Computed values

Compound	Symmetry	Method	Result
hexagonal AgVS2	P-6m2, #187	r2SCAN shifted to the HSE06 gap	refractive index at 589 nm (E ⊥ c) 3.00; refractive index for 589 nm light polarised parallel to the c-axis 3.04
orthorhombic Cu5AuZn7	Imm2, #44	r2SCAN	partial DOS of Cu 3d states at EF per eV and Cu atom 0.070; partial DOS of Au 5d states at EF per eV and Au atom 0.054; partial DOS of Zn 3d states at EF per eV and Zn atom 0.005